Relaxed structures from a DFT study of an adlayer of AlF on Al-terminated Ni2Al3(10-11)

They can include metastable forms and reference structures, such as a clean host or a free molecule. Learned potentials proposed many of the starting structures, and made any amorphous part.

A slab (Al70F10Ni30), relaxed in rev-vdW-DF2 with the first 50 atoms held:
110
Lattice="11.7163 0 0 -5.5533 10.3166 0 0 0 25" pbc="T T F"
Al 5.361 1.13 6
Al 1.908 3.193 6
Al -1.546 5.256 6
Al 6.716 7.32 6
Al 3.262 9.383 6
Al 2.685 0.572 6.107
Al 8.154 1.882 6.054
Al -0.769 2.635 6.107
Al 4.7 3.946 6.054
Al 7.493 4.698 6.107
Al 1.246 6.009 6.054
Al 4.039 6.762 6.107
Al -2.208 8.072 6.054
Al 0.585 8.825 6.107
Al 6.055 10.136 6.054
Ni 9.837 0.777 7.418
Ni 6.383 2.841 7.418
Ni 2.929 4.904 7.418
Ni -0.524 6.967 7.418
Ni -3.978 9.031 7.418
Ni 7.162 0.221 7.528
Ni 3.708 2.284 7.528
Ni 0.254 4.348 7.528
Ni -3.2 6.411 7.528
Ni 5.063 8.474 7.528
Al 2.598 0.427 8.839
Al -0.856 2.49 8.839
Al 7.407 4.553 8.839
Al 3.953 6.617 8.839
Al 0.499 8.68 8.839
Al 5.391 1.179 8.892
Al 8.184 1.932 8.946
Al 1.937 3.243 8.892
Al 4.73 3.995 8.946
Al -1.517 5.306 8.892
Al 1.276 6.059 8.946
Al 6.746 7.369 8.892
Al -2.178 8.122 8.946
Al 3.292 9.433 8.892
Al 6.085 10.185 8.946
Ni 7.074 0.074 10.257
Ni 3.62 2.138 10.257
Ni 0.166 4.201 10.257
Ni -3.287 6.264 10.257
Ni 4.975 8.328 10.257
Ni 0.945 1.582 10.366
Ni 9.207 3.645 10.366
Ni 5.753 5.708 10.366
Ni 2.299 7.771 10.366
Ni -1.155 9.835 10.366
Al 2.609 0.439 11.716
Al 5.421 1.238 11.736
Al 8.104 1.788 11.677
Al -0.845 2.534 11.734
Al 4.636 3.842 11.673
Al 7.424 4.571 11.684
Al -1.495 5.365 11.745
Al 1.211 5.889 11.694
Al 3.963 6.648 11.717
Al -2.263 7.976 11.683
Al 0.531 8.722 11.72
Al 3.326 9.479 11.747
Al 5.99 10.035 11.707
Al 1.967 3.267 11.792
Al 6.778 7.41 11.774
Ni 0.848 1.425 13.146
Ni 5.65 5.551 13.064
Ni 2.216 7.629 13.099
Ni -1.235 9.666 13.12
Ni 9.877 0.857 13.162
Ni 6.446 2.932 13.158
Ni 9.104 3.532 13.184
Ni 2.991 4.953 13.223
Ni -0.431 7.044 13.18
Ni -3.947 9.121 13.297
Al 5.43 1.116 14.434
Al -1.397 5.225 14.421
Al 2.731 0.603 14.505
Al 7.456 4.809 14.46
Al 4.014 6.675 14.538
Al 6.614 7.368 14.476
Al -2.258 7.923 14.539
Al 3.291 9.403 14.451
Al 8.082 1.759 14.569
Al -0.801 2.535 14.595
Al 1.878 3.223 14.562
Al 4.666 3.837 14.601
Al 0.596 8.808 14.576
Al 1.254 5.946 14.668
Al 5.986 10.125 14.703
Al 9.158 3.605 16.433
Al 2.317 7.669 16.474
Al 6.336 3.63 16.652
Al -2.173 6.334 16.785
Al 4.787 8.735 16.756
Al 4.714 1.125 16.889
Al 10.908 1.377 17.015
Al 6.354 6.708 17.038
Al -0.345 8.209 16.996
Al 2.016 2.915 17.12
F 3.315 1.792 17.802
F 5.881 2.241 17.802
F 6.018 5.079 17.812
F 8.022 6.785 17.784
F -0.713 9.876 17.8
F 0.701 1.859 17.878
F 9.852 2.601 17.887
F 4.743 10.292 17.947
F 1.201 7.965 17.978
F 2.122 4.223 18.16

A slab (Al70F10Ni30), relaxed in rev-vdW-DF2 with the first 50 atoms held:
110
Lattice="11.7163 0 0 -5.5533 10.3166 0 0 0 25" pbc="T T F"
Al 5.361 1.13 6
Al 1.908 3.193 6
Al -1.546 5.256 6
Al 6.716 7.32 6
Al 3.262 9.383 6
Al 2.685 0.572 6.107
Al 8.154 1.882 6.054
Al -0.769 2.635 6.107
Al 4.7 3.946 6.054
Al 7.493 4.698 6.107
Al 1.246 6.009 6.054
Al 4.039 6.762 6.107
Al -2.208 8.072 6.054
Al 0.585 8.825 6.107
Al 6.055 10.136 6.054
Ni 9.837 0.777 7.418
Ni 6.383 2.841 7.418
Ni 2.929 4.904 7.418
Ni -0.524 6.967 7.418
Ni -3.978 9.031 7.418
Ni 7.162 0.221 7.528
Ni 3.708 2.284 7.528
Ni 0.254 4.348 7.528
Ni -3.2 6.411 7.528
Ni 5.063 8.474 7.528
Al 2.598 0.427 8.839
Al -0.856 2.49 8.839
Al 7.407 4.553 8.839
Al 3.953 6.617 8.839
Al 0.499 8.68 8.839
Al 5.391 1.179 8.892
Al 8.184 1.932 8.946
Al 1.937 3.243 8.892
Al 4.73 3.995 8.946
Al -1.517 5.306 8.892
Al 1.276 6.059 8.946
Al 6.746 7.369 8.892
Al -2.178 8.122 8.946
Al 3.292 9.433 8.892
Al 6.085 10.185 8.946
Ni 7.074 0.074 10.257
Ni 3.62 2.138 10.257
Ni 0.166 4.201 10.257
Ni -3.287 6.264 10.257
Ni 4.975 8.328 10.257
Ni 0.945 1.582 10.366
Ni 9.207 3.645 10.366
Ni 5.753 5.708 10.366
Ni 2.299 7.771 10.366
Ni -1.155 9.835 10.366
Al 2.623 0.47 11.695
Al 5.426 1.247 11.738
Al 8.096 1.802 11.658
Al -0.836 2.525 11.728
Al 1.98 3.298 11.714
Al 4.652 3.873 11.663
Al 1.191 5.905 11.677
Al 3.98 6.645 11.734
Al -2.26 7.959 11.701
Al 0.5 8.701 11.691
Al 5.977 10.035 11.669
Al 7.44 4.616 11.774
Al -1.483 5.354 11.784
Al 6.763 7.409 11.77
Al 3.312 9.469 11.78
Ni 0.857 1.412 13.045
Ni 9.127 3.477 13.129
Ni 2.186 7.617 13.096
Ni -1.274 9.712 13.124
Ni 9.869 0.844 13.238
Ni 6.392 2.958 13.199
Ni 5.663 5.536 13.244
Ni -0.446 7.051 13.23
Ni -3.911 9.111 13.169
Ni 2.996 4.967 13.254
Al 5.307 1.17 14.437
Al 1.849 3.173 14.359
Al 8.009 1.718 14.47
Al -1.506 5.195 14.508
Al 4.008 6.79 14.512
Al 6.745 7.322 14.473
Al 0.54 8.903 14.461
Al 3.256 9.374 14.509
Al 2.594 0.536 14.562
Al -0.759 2.571 14.585
Al 4.602 3.833 14.613
Al 1.242 5.85 14.579
Al -2.281 7.979 14.63
Al 6.062 10.042 14.562
Al 7.524 4.585 14.704
Al -0.408 6.997 16.275
Al 3.735 1.88 16.528
F 4.324 3.6 16.544
Al 10.19 0.773 16.569
Al 4.747 8.322 16.627
Al 1.892 8.264 16.652
Al 6.381 0.861 16.803
Al 8.524 2.93 16.751
Al 1.264 0.537 16.91
Al -2.786 5.792 16.953
Al 7.206 7.645 17.199
F 2.361 1.8 17.732
F 1.403 9.752 17.729
F 4.852 1.169 17.799
F 7.218 2.148 17.81
F -1.172 6.341 17.812
F 3.219 7.812 17.775
F -3.861 9.322 17.788
F -0.133 1.022 17.928
F 9.027 4.181 17.954

A slab (Al73F13Ni30), relaxed in rev-vdW-DF2 with the first 50 atoms held:
116
Lattice="11.7163 0 0 -5.5533 10.3166 0 0 0 25" pbc="T T F"
Al 5.361 1.13 6
Al 1.908 3.193 6
Al -1.546 5.256 6
Al 6.716 7.32 6
Al 3.262 9.383 6
Al 2.685 0.572 6.107
Al 8.154 1.882 6.054
Al -0.769 2.635 6.107
Al 4.7 3.946 6.054
Al 7.493 4.698 6.107
Al 1.246 6.009 6.054
Al 4.039 6.762 6.107
Al -2.208 8.072 6.054
Al 0.585 8.825 6.107
Al 6.055 10.136 6.054
Ni 9.837 0.777 7.418
Ni 6.383 2.841 7.418
Ni 2.929 4.904 7.418
Ni -0.524 6.967 7.418
Ni -3.978 9.031 7.418
Ni 7.162 0.221 7.528
Ni 3.708 2.284 7.528
Ni 0.254 4.348 7.528
Ni -3.2 6.411 7.528
Ni 5.063 8.474 7.528
Al 2.598 0.427 8.839
Al -0.856 2.49 8.839
Al 7.407 4.553 8.839
Al 3.953 6.617 8.839
Al 0.499 8.68 8.839
Al 5.391 1.179 8.892
Al 8.184 1.932 8.946
Al 1.937 3.243 8.892
Al 4.73 3.995 8.946
Al -1.517 5.306 8.892
Al 1.276 6.059 8.946
Al 6.746 7.369 8.892
Al -2.178 8.122 8.946
Al 3.292 9.433 8.892
Al 6.085 10.185 8.946
Ni 7.074 0.074 10.257
Ni 3.62 2.138 10.257
Ni 0.166 4.201 10.257
Ni -3.287 6.264 10.257
Ni 4.975 8.328 10.257
Ni 0.945 1.582 10.366
Ni 9.207 3.645 10.366
Ni 5.753 5.708 10.366
Ni 2.299 7.771 10.366
Ni -1.155 9.835 10.366
Al 8.091 1.806 11.649
Al 2.641 0.475 11.745
Al -0.85 2.507 11.71
Al 4.638 3.847 11.657
Al 7.449 4.599 11.738
Al -1.468 5.352 11.727
Al 1.204 5.91 11.658
Al 3.968 6.638 11.724
Al 6.769 7.428 11.731
Al -2.259 7.986 11.683
Al 0.516 8.743 11.744
Al 3.317 9.497 11.749
Al 5.99 10.044 11.672
Al 5.418 1.22 11.781
Al 1.956 3.292 11.756
Ni 0.875 1.415 13.061
Ni 6.396 2.941 13.149
Ni 5.661 5.541 13.118
Ni 2.204 7.636 13.082
Ni 9.136 3.482 13.186
Ni -0.472 7.051 13.204
Ni -3.927 9.102 13.193
Ni -1.263 9.692 13.201
Ni 9.853 0.854 13.275
Ni 3.007 4.944 13.257
Al -1.637 5.331 14.398
Al 6.841 7.239 14.406
Al 5.287 1.146 14.548
Al 7.958 1.774 14.46
Al -0.647 2.614 14.486
Al 1.975 3.102 14.466
Al 1.2 5.917 14.481
Al 3.232 9.344 14.479
Al 6.014 9.982 14.527
Al 4.701 3.865 14.635
Al 7.404 4.617 14.64
Al 4.052 6.772 14.554
Al -2.271 7.985 14.592
Al 0.555 8.754 14.636
Al 2.539 0.469 14.734
Al 9.86 0.824 16.26
Al 9.239 3.468 16.291
Al 0.066 4.515 16.435
Al 2.948 5.13 16.399
Al 7.123 0.188 16.491
Al -0.558 7.137 16.553
Al 5.61 7.756 16.613
Al 5.23 2.517 16.938
Al 2.746 7.97 16.86
Al -4.731 10.174 17.012
Al 2.174 2.614 17.114
Al -3.177 8.032 17.064
Al 7.129 5.044 17.254
F 5.772 6.218 17.655
F 10.886 0.507 17.768
F 6.263 1.227 17.759
F 2.515 6.477 17.831
F 4.321 8.297 17.777
F 1.831 9.207 17.843
F 0.697 3.52 17.877
F 8.512 3.947 17.913
F 8.178 6.412 17.894
F 3.781 2.301 17.994
F 6.022 3.773 17.997
F -1.541 7.977 17.965
F 1.583 1.164 18.052

A slab (Al73F13Ni30), relaxed in rev-vdW-DF2 with the first 50 atoms held:
116
Lattice="11.7163 0 0 -5.5533 10.3166 0 0 0 25" pbc="T T F"
Al 5.361 1.13 6
Al 1.908 3.193 6
Al -1.546 5.256 6
Al 6.716 7.32 6
Al 3.262 9.383 6
Al 2.685 0.572 6.107
Al 8.154 1.882 6.054
Al -0.769 2.635 6.107
Al 4.7 3.946 6.054
Al 7.493 4.698 6.107
Al 1.246 6.009 6.054
Al 4.039 6.762 6.107
Al -2.208 8.072 6.054
Al 0.585 8.825 6.107
Al 6.055 10.136 6.054
Ni 9.837 0.777 7.418
Ni 6.383 2.841 7.418
Ni 2.929 4.904 7.418
Ni -0.524 6.967 7.418
Ni -3.978 9.031 7.418
Ni 7.162 0.221 7.528
Ni 3.708 2.284 7.528
Ni 0.254 4.348 7.528
Ni -3.2 6.411 7.528
Ni 5.063 8.474 7.528
Al 2.598 0.427 8.839
Al -0.856 2.49 8.839
Al 7.407 4.553 8.839
Al 3.953 6.617 8.839
Al 0.499 8.68 8.839
Al 5.391 1.179 8.892
Al 8.184 1.932 8.946
Al 1.937 3.243 8.892
Al 4.73 3.995 8.946
Al -1.517 5.306 8.892
Al 1.276 6.059 8.946
Al 6.746 7.369 8.892
Al -2.178 8.122 8.946
Al 3.292 9.433 8.892
Al 6.085 10.185 8.946
Ni 7.074 0.074 10.257
Ni 3.62 2.138 10.257
Ni 0.166 4.201 10.257
Ni -3.287 6.264 10.257
Ni 4.975 8.328 10.257
Ni 0.945 1.582 10.366
Ni 9.207 3.645 10.366
Ni 5.753 5.708 10.366
Ni 2.299 7.771 10.366
Ni -1.155 9.835 10.366
Al 8.126 1.799 11.649
Al 2.622 0.472 11.748
Al 5.451 1.237 11.712
Al 4.621 3.837 11.696
Al 7.421 4.572 11.698
Al -1.486 5.375 11.734
Al 1.187 5.901 11.7
Al 3.959 6.64 11.706
Al -2.277 7.978 11.693
Al 0.523 8.713 11.695
Al 3.328 9.481 11.748
Al 6.015 10.033 11.67
Al -0.822 2.56 11.751
Al 1.953 3.274 11.803
Al 6.766 7.417 11.76
Ni 9.924 0.841 13.116
Ni 5.639 5.54 13.083
Ni 2.22 7.637 13.104
Ni -1.23 9.686 13.103
Ni 0.836 1.417 13.166
Ni 9.127 3.537 13.189
Ni 2.951 4.979 13.239
Ni -0.448 7.064 13.175
Ni -3.941 9.108 13.236
Ni 6.419 2.925 13.251
Al 5.221 1.203 14.37
Al 8.153 1.707 14.426
Al -1.369 5.25 14.422
Al 7.406 4.731 14.485
Al 4.085 6.732 14.513
Al 6.726 7.326 14.468
Al 0.58 8.776 14.549
Al 3.292 9.377 14.47
Al 2.593 0.492 14.626
Al 1.843 3.231 14.573
Al -2.168 8.062 14.646
Al -0.811 2.447 14.662
Al 4.581 3.954 14.698
Al 1.3 6.056 14.724
Al 5.95 10.013 14.665
Al 7.123 0.211 16.33
Al 6.47 2.786 16.257
Al 9.098 3.668 16.347
Al -3.167 6.356 16.299
Al -1.245 9.978 16.58
Al 0.18 4.553 16.655
Al 2.946 7.165 16.828
Al 2.565 2.034 16.917
Al 5.953 7.429 17.017
Al 0.117 7.561 16.963
Al 4.438 9.554 17.012
Al 4.507 4.506 17.318
Al -0.507 2.177 17.391
F 7.725 7.169 17.726
F 2.736 10.239 17.695
F 3.641 0.818 17.825
F -0.408 6.095 17.812
F 5.83 3.322 17.915
F 3.216 5.709 17.905
F 5.639 5.825 17.899
F 1.17 1.624 17.989
F 9.522 2.862 17.971
F 3.311 3.291 17.996
F 1.638 7.75 17.984
F -0.83 8.769 17.956
F 10.66 0.586 18.092

A slab (Al74F14Ni30), relaxed in rev-vdW-DF2 with the first 50 atoms held:
118
Lattice="11.7163 0 0 -5.5533 10.3166 0 0 0 25" pbc="T T F"
Al 5.361 1.13 6
Al 1.908 3.193 6
Al -1.546 5.256 6
Al 6.716 7.32 6
Al 3.262 9.383 6
Al 2.685 0.572 6.107
Al 8.154 1.882 6.054
Al -0.769 2.635 6.107
Al 4.7 3.946 6.054
Al 7.493 4.698 6.107
Al 1.246 6.009 6.054
Al 4.039 6.762 6.107
Al -2.208 8.072 6.054
Al 0.585 8.825 6.107
Al 6.055 10.136 6.054
Ni 9.837 0.777 7.418
Ni 6.383 2.841 7.418
Ni 2.929 4.904 7.418
Ni -0.524 6.967 7.418
Ni -3.978 9.031 7.418
Ni 7.162 0.221 7.528
Ni 3.708 2.284 7.528
Ni 0.254 4.348 7.528
Ni -3.2 6.411 7.528
Ni 5.063 8.474 7.528
Al 2.598 0.427 8.839
Al -0.856 2.49 8.839
Al 7.407 4.553 8.839
Al 3.953 6.617 8.839
Al 0.499 8.68 8.839
Al 5.391 1.179 8.892
Al 8.184 1.932 8.946
Al 1.937 3.243 8.892
Al 4.73 3.995 8.946
Al -1.517 5.306 8.892
Al 1.276 6.059 8.946
Al 6.746 7.369 8.892
Al -2.178 8.122 8.946
Al 3.292 9.433 8.892
Al 6.085 10.185 8.946
Ni 7.074 0.074 10.257
Ni 3.62 2.138 10.257
Ni 0.166 4.201 10.257
Ni -3.287 6.264 10.257
Ni 4.975 8.328 10.257
Ni 0.945 1.582 10.366
Ni 9.207 3.645 10.366
Ni 5.753 5.708 10.366
Ni 2.299 7.771 10.366
Ni -1.155 9.835 10.366
Al 8.086 1.804 11.654
Al -0.85 2.517 11.704
Al 1.961 3.295 11.733
Al 4.648 3.838 11.659
Al 7.445 4.595 11.739
Al -1.475 5.366 11.729
Al 1.194 5.915 11.653
Al 3.972 6.631 11.699
Al 6.775 7.422 11.732
Al -2.252 8.008 11.676
Al 3.312 9.496 11.737
Al 5.99 10.038 11.659
Al 2.652 0.471 11.759
Al 5.412 1.212 11.816
Al 0.508 8.749 11.753
Ni 0.856 1.417 13.055
Ni 5.665 5.541 13.117
Ni 2.222 7.639 13.058
Ni 9.872 0.838 13.228
Ni 6.409 2.936 13.191
Ni 9.131 3.489 13.171
Ni 2.989 4.962 13.211
Ni -0.465 7.056 13.225
Ni -3.936 9.097 13.2
Ni -1.249 9.707 13.359
Al 1.904 3.178 14.429
Al -1.551 5.246 14.41
Al 6.767 7.255 14.42
Al 8.042 1.751 14.472
Al -0.693 2.534 14.505
Al 1.231 5.951 14.511
Al 4.018 6.74 14.532
Al -2.356 7.827 14.505
Al 3.302 9.337 14.474
Al 5.387 1.254 14.649
Al 4.661 3.872 14.625
Al 0.665 8.73 14.648
Al 6.012 9.981 14.553
Al 2.461 0.588 14.667
Al 7.428 4.6 14.659
Al -1.359 9.688 16.166
Al 9.245 3.346 16.379
Al 0.112 4.332 16.424
Al 2.957 5.036 16.372
Al -0.539 6.957 16.446
Al 10.034 0.701 16.469
Al 7.449 0.112 16.567
Al 5.555 7.492 16.655
Al 2.693 7.739 16.828
Al 2.189 2.45 17.03
Al -3.276 7.677 17.025
Al -4.615 9.958 17.042
Al 5.209 1.847 17.287
Al 6.993 4.756 17.258
F 5.622 5.93 17.662
F 4.492 0.113 17.8
F 4.292 8.119 17.763
F 1.851 8.986 17.823
F 11.066 0.222 17.935
F 6.755 1.13 17.941
F 0.773 3.334 17.87
F 5.91 3.451 17.898
F 2.561 6.247 17.862
F 7.991 6.152 17.94
F -1.606 7.378 17.932
F 1.703 0.986 18.008
F 8.402 3.723 17.965
F 3.684 2.452 18.084

A slab (Al74F14Ni30), relaxed in rev-vdW-DF2 with the first 50 atoms held:
118
Lattice="11.7163 0 0 -5.5533 10.3166 0 0 0 25" pbc="T T F"
Al 5.361 1.13 6
Al 1.908 3.193 6
Al -1.546 5.256 6
Al 6.716 7.32 6
Al 3.262 9.383 6
Al 2.685 0.572 6.107
Al 8.154 1.882 6.054
Al -0.769 2.635 6.107
Al 4.7 3.946 6.054
Al 7.493 4.698 6.107
Al 1.246 6.009 6.054
Al 4.039 6.762 6.107
Al -2.208 8.072 6.054
Al 0.585 8.825 6.107
Al 6.055 10.136 6.054
Ni 9.837 0.777 7.418
Ni 6.383 2.841 7.418
Ni 2.929 4.904 7.418
Ni -0.524 6.967 7.418
Ni -3.978 9.031 7.418
Ni 7.162 0.221 7.528
Ni 3.708 2.284 7.528
Ni 0.254 4.348 7.528
Ni -3.2 6.411 7.528
Ni 5.063 8.474 7.528
Al 2.598 0.427 8.839
Al -0.856 2.49 8.839
Al 7.407 4.553 8.839
Al 3.953 6.617 8.839
Al 0.499 8.68 8.839
Al 5.391 1.179 8.892
Al 8.184 1.932 8.946
Al 1.937 3.243 8.892
Al 4.73 3.995 8.946
Al -1.517 5.306 8.892
Al 1.276 6.059 8.946
Al 6.746 7.369 8.892
Al -2.178 8.122 8.946
Al 3.292 9.433 8.892
Al 6.085 10.185 8.946
Ni 7.074 0.074 10.257
Ni 3.62 2.138 10.257
Ni 0.166 4.201 10.257
Ni -3.287 6.264 10.257
Ni 4.975 8.328 10.257
Ni 0.945 1.582 10.366
Ni 9.207 3.645 10.366
Ni 5.753 5.708 10.366
Ni 2.299 7.771 10.366
Ni -1.155 9.835 10.366
Al 1.19 5.931 11.629
Al 2.608 0.469 11.741
Al 8.107 1.79 11.675
Al -0.829 2.546 11.747
Al 1.97 3.296 11.714
Al 4.666 3.835 11.658
Al 7.44 4.574 11.722
Al 3.968 6.636 11.687
Al -2.283 7.984 11.696
Al 0.5 8.712 11.714
Al 3.344 9.5 11.713
Al 6.01 10.027 11.669
Al 5.421 1.218 11.757
Al -1.483 5.365 11.755
Al 6.772 7.406 11.792
Ni 0.813 1.408 13.121
Ni 5.675 5.573 13.101
Ni 2.242 7.66 13.058
Ni 9.893 0.867 13.216
Ni 6.427 2.895 13.208
Ni 9.125 3.474 13.192
Ni 3.002 4.95 13.175
Ni -3.931 9.077 13.238
Ni -1.28 9.707 13.165
Ni -0.502 7.076 13.254
Al 1.835 3.183 14.361
Al 1.246 5.925 14.362
Al 3.243 9.428 14.391
Al 5.265 1.198 14.494
Al 7.413 4.658 14.53
Al -1.552 5.253 14.457
Al 4.014 6.745 14.503
Al 0.544 8.905 14.523
Al 2.603 0.52 14.634
Al 8.012 1.739 14.586
Al 4.683 3.923 14.559
Al 6.695 7.308 14.612
Al 6.089 10.033 14.607
Al -0.795 2.477 14.726
Al -2.298 8.062 14.734
Al -0.367 6.896 16.227
Al 2.161 7.995 16.34
Al 3.522 2.463 16.422
Al 8.928 3.64 16.42
Al 0.33 4.307 16.394
Al 2.908 5.039 16.364
Al 4.63 9.653 16.65
Al 7.769 6.063 16.789
Al 1.317 0.541 17.022
Al 5.588 0.648 16.986
Al 5.025 6.709 16.954
Al 8.471 1.179 17.129
Al -2.179 8.569 17.384
Al -0.989 2.113 17.632
F 2.335 1.924 17.706
F 4.829 2.13 17.722
F 8.692 4.84 17.807
F 5.062 8.289 17.84
F 3.755 5.8 17.891
F 6.287 5.819 17.858
F -0.895 7.345 17.942
F -3.375 7.313 17.956
F 2.202 8.226 18.023
F -0.939 9.822 17.961
F 7.003 0.72 18.105
F 0 3.602 18.095
F -3.42 9.683 18.129
F 0.177 1.004 18.456

A slab (Al74F14Ni30), relaxed in rev-vdW-DF2 with the first 50 atoms held:
118
Lattice="11.7163 0 0 -5.5533 10.3166 0 0 0 25" pbc="T T F"
Al 5.361 1.13 6
Al 1.908 3.193 6
Al -1.546 5.256 6
Al 6.716 7.32 6
Al 3.262 9.383 6
Al 2.685 0.572 6.107
Al 8.154 1.882 6.054
Al -0.769 2.635 6.107
Al 4.7 3.946 6.054
Al 7.493 4.698 6.107
Al 1.246 6.009 6.054
Al 4.039 6.762 6.107
Al -2.208 8.072 6.054
Al 0.585 8.825 6.107
Al 6.055 10.136 6.054
Ni 9.837 0.777 7.418
Ni 6.383 2.841 7.418
Ni 2.929 4.904 7.418
Ni -0.524 6.967 7.418
Ni -3.978 9.031 7.418
Ni 7.162 0.221 7.528
Ni 3.708 2.284 7.528
Ni 0.254 4.348 7.528
Ni -3.2 6.411 7.528
Ni 5.063 8.474 7.528
Al 2.598 0.427 8.839
Al -0.856 2.49 8.839
Al 7.407 4.553 8.839
Al 3.953 6.617 8.839
Al 0.499 8.68 8.839
Al 5.391 1.179 8.892
Al 8.184 1.932 8.946
Al 1.937 3.243 8.892
Al 4.73 3.995 8.946
Al -1.517 5.306 8.892
Al 1.276 6.059 8.946
Al 6.746 7.369 8.892
Al -2.178 8.122 8.946
Al 3.292 9.433 8.892
Al 6.085 10.185 8.946
Ni 7.074 0.074 10.257
Ni 3.62 2.138 10.257
Ni 0.166 4.201 10.257
Ni -3.287 6.264 10.257
Ni 4.975 8.328 10.257
Ni 0.945 1.582 10.366
Ni 9.207 3.645 10.366
Ni 5.753 5.708 10.366
Ni 2.299 7.771 10.366
Ni -1.155 9.835 10.366
Al 4.671 3.838 11.648
Al 2.59 0.461 11.725
Al 8.125 1.78 11.674
Al 1.984 3.291 11.717
Al 7.435 4.552 11.704
Al 1.19 5.912 11.652
Al 3.957 6.634 11.688
Al -2.259 7.993 11.653
Al 0.519 8.715 11.717
Al 3.321 9.489 11.733
Al 5.994 10.036 11.688
Al 5.421 1.219 11.77
Al -0.831 2.545 11.754
Al -1.51 5.338 11.796
Al 6.783 7.433 11.759
Ni 5.688 5.57 13.049
Ni 0.814 1.413 13.147
Ni -1.267 9.745 13.117
Ni 9.908 0.858 13.205
Ni 6.456 2.863 13.167
Ni 9.114 3.478 13.239
Ni 2.989 4.975 13.213
Ni -0.463 7.018 13.16
Ni 2.2 7.593 13.174
Ni -3.941 9.115 13.299
Al 1.835 3.231 14.37
Al 3.366 9.361 14.399
Al 2.684 0.658 14.541
Al 4.647 3.769 14.45
Al 7.34 4.626 14.528
Al 1.102 5.795 14.503
Al 4.127 6.715 14.466
Al 6.755 7.3 14.502
Al -2.203 7.91 14.453
Al 0.497 8.871 14.486
Al 5.361 1.163 14.624
Al 8.043 1.652 14.571
Al -1.535 5.238 14.585
Al -0.786 2.509 14.725
Al 5.977 10.085 14.728
Al 2.206 7.641 16.033
Al 8.853 3.381 16.347
Al -3.657 9.155 16.262
Al 3.071 5.039 16.445
Al -3.26 6.245 16.445
Al 2.866 2.391 16.62
Al 2.472 10.213 16.725
Al 5.78 4.27 16.825
Al 5.453 6.804 16.825
Al -0.781 8.113 16.769
Al 0.256 5.782 17.095
Al 5.353 1.054 17.254
Al -0.373 2.626 17.421
Al 5.66 9.928 17.426
F 2.225 8.505 17.625
F 1.439 2.506 17.735
F 9.462 0.037 17.757
F -0.748 9.626 17.802
F 5.936 2.821 17.871
F 1.928 5.529 17.926
F 6.938 0.582 17.998
F 3.786 1.601 18
F 9.539 2.86 17.961
F 5.211 8.216 17.967
F -4.315 9.467 17.956
F -0.244 4.329 18.063
F -3.248 6.257 18.146
F -0.319 1.117 18.459

A slab (Al75F15Ni30), relaxed in rev-vdW-DF2 with the first 50 atoms held:
120
Lattice="11.7163 0 0 -5.5533 10.3166 0 0 0 25" pbc="T T F"
Al 5.361 1.13 6
Al 1.908 3.193 6
Al -1.546 5.256 6
Al 6.716 7.32 6
Al 3.262 9.383 6
Al 2.685 0.572 6.107
Al 8.154 1.882 6.054
Al -0.769 2.635 6.107
Al 4.7 3.946 6.054
Al 7.493 4.698 6.107
Al 1.246 6.009 6.054
Al 4.039 6.762 6.107
Al -2.208 8.072 6.054
Al 0.585 8.825 6.107
Al 6.055 10.136 6.054
Ni 9.837 0.777 7.418
Ni 6.383 2.841 7.418
Ni 2.929 4.904 7.418
Ni -0.524 6.967 7.418
Ni -3.978 9.031 7.418
Ni 7.162 0.221 7.528
Ni 3.708 2.284 7.528
Ni 0.254 4.348 7.528
Ni -3.2 6.411 7.528
Ni 5.063 8.474 7.528
Al 2.598 0.427 8.839
Al -0.856 2.49 8.839
Al 7.407 4.553 8.839
Al 3.953 6.617 8.839
Al 0.499 8.68 8.839
Al 5.391 1.179 8.892
Al 8.184 1.932 8.946
Al 1.937 3.243 8.892
Al 4.73 3.995 8.946
Al -1.517 5.306 8.892
Al 1.276 6.059 8.946
Al 6.746 7.369 8.892
Al -2.178 8.122 8.946
Al 3.292 9.433 8.892
Al 6.085 10.185 8.946
Ni 7.074 0.074 10.257
Ni 3.62 2.138 10.257
Ni 0.166 4.201 10.257
Ni -3.287 6.264 10.257
Ni 4.975 8.328 10.257
Ni 0.945 1.582 10.366
Ni 9.207 3.645 10.366
Ni 5.753 5.708 10.366
Ni 2.299 7.771 10.366
Ni -1.155 9.835 10.366
Al 1.183 5.941 11.633
Al 2.612 0.465 11.735
Al 5.426 1.217 11.726
Al 8.11 1.787 11.664
Al -0.822 2.552 11.749
Al 1.98 3.309 11.703
Al 4.668 3.842 11.658
Al 7.444 4.583 11.73
Al 3.976 6.645 11.695
Al -2.289 7.977 11.684
Al 0.491 8.697 11.704
Al 3.34 9.501 11.724
Al 6.017 10.027 11.667
Al -1.491 5.353 11.776
Al 6.771 7.403 11.797
Ni 0.839 1.429 13.111
Ni 5.693 5.567 13.114
Ni 2.247 7.673 13.096
Ni 9.908 0.868 13.235
Ni 6.416 2.887 13.156
Ni 9.117 3.467 13.184
Ni 2.988 4.987 13.176
Ni -3.921 9.07 13.237
Ni -1.292 9.686 13.158
Ni -0.554 7.058 13.274
Al 5.219 1.216 14.424
Al 1.825 3.22 14.354
Al 1.198 5.92 14.371
Al 3.264 9.426 14.418
Al -1.625 5.229 14.512
Al 4.04 6.731 14.537
Al 0.543 8.827 14.48
Al 2.585 0.504 14.641
Al 8.008 1.76 14.559
Al 4.649 3.956 14.562
Al 7.395 4.548 14.626
Al 6.712 7.285 14.613
Al 6.105 10.065 14.582
Al -0.799 2.513 14.712
Al -2.315 8.06 14.768
Al -0.419 6.857 16.285
Al 2.185 7.785 16.302
Al 3.364 2.362 16.417
Al 0.257 4.296 16.431
Al 2.817 5.014 16.363
Al 6.057 2.84 16.483
Al 4.856 9.201 16.574
Al 0.248 10.244 16.62
Al 7.954 6.116 16.734
Al 8.661 3.405 16.845
Al 8.588 0.639 16.853
Al 5.107 6.381 16.953
Al 1.253 0.476 17.059
Al -1.011 2.003 17.444
Al -2.211 8.596 17.437
F 4.679 2.543 17.703
F 2.257 1.86 17.759
F 8.914 4.941 17.79
F 6.471 5.687 17.835
F 7.102 0.234 17.856
F 7.151 3.042 17.927
F 3.858 5.483 17.901
F 5.108 7.962 17.884
F -0.989 9.913 17.887
F -3.382 7.337 18.009
F -0.895 7.422 17.998
F 2.247 7.9 17.997
F -0.062 3.502 18.065
F -3.447 9.684 18.201
F 0.058 0.924 18.435
